Computed values

An ordered monolayer of the amine C10H6F17N (R-NH2 → RNH2*, R = 1H,1H,2H,2H-perfluorodecyl) on bare AlN(10-10) was studied in BEEF-vdW on rev-vdW-DF2 geometries (remark: this kind of calculation missed its lab check; at one density or more, protons moved, so the layer isn't quite the equation's product), where its grafting density giving the lowest per-molecule energy (of 2.16, 2.59 and 3.24) equals 3.24 molecules/nm².